| Formula | Space group | System | Functional | Remark | Result |
|---|---|---|---|---|---|
| monoclinic gallia | - | substitutional cobalt impurity at the gallium site, at the Ga site with 6 O neighbors (average distance 2.00 Å), spin moment 0 μB in the 0 charge state and 1 μB in the -1 charge state, with the -1 charge state in a metastable structure | DFT-HSE06 | the spin is unsure; a lower electronic state was found; the host also self-traps holes; such values missed their lab check | emission width at 0 K (hole capture at charge -1) 0.63 eV |
| diamond cubic Si | Fd-3m | B on Si's site next to Se on Si's site, net spin 0 μB at charge +1 and 1 μB at charge 0 | DFT-HSE06 | such values missed their lab check | emission width at 0 K (electron capture at charge +1) 0.07 eV; emission width at 0 K (hole capture at charge 0) 0.08 eV |
| cubic zinc(II) selenide | - | substitutional arsenic impurity at the selenium site, spin magnetic moments of 1 and 0 μB in charge states 0 and -1, respectively | DFT-HSE06 | such values missed their lab check | emission width at 0 K (electron capture at charge 0) 0.24 eV |
| α-aluminium oxide | - | molybdenum in an interstitial position, spin magnetic moments of 2 and 1 μB in charge states +2 and +1, respectively | DFT-r2SCAN | such values missed their lab check | emission width at 0 K (electron capture at charge +2) 0.73 eV; emission width at 0 K (hole capture at charge +1) 0.74 eV |
| wurtzite gallium(III) nitride | - | complex of hydrogen in an interstitial position and a substitutional tin impurity at the gallium site, μ_tot(q = +1) = 1 μB, μ_tot(q = 0) = 0 μB, q = +1 in a metastable atomic configuration | DFT-HSE06 | one charge is never the lowest (negative U); such values missed their lab check | emission width at 0 K (electron capture at charge +1) 0.57 eV |
| 4H-SiC | P63mc | Mg on Si's site next to interstitial C, on the quasi-cubic site of Si, net spin 1 μB at charge +1 and 0 μB at charge 0, in a metastable form at charge 0 | DFT-r2SCAN | it has rearranged away from the named sites; such values missed their lab check | emission width at 0 K (electron capture at charge +1) 0.41 eV |
| diamond-cubic germanium | - | complex of a nitrogen substitutional and a carbon substitutional, μ_tot(q = -1) = 0 μB, μ_tot(q = -2) = 1 μB, q = -1 in a metastable atomic configuration | DD-r²SCAN | it has rearranged away from the named sites; one charge is never the lowest (negative U); depends on the cell's size; such values missed their lab check | emission width at 0 K (electron capture at charge -1) 0.07 eV; emission width at 0 K (hole capture at charge -2) 0.04 eV |
| zinc-blende gallium(III) arsenide | F-43m | substitutional niobium impurity at the gallium site, spin magnetic moments of 1 and 2 μB in charge states +1 and 0, respectively | HISS | such values missed their lab check | emission width at 0 K (electron capture at charge +1) 0.13 eV |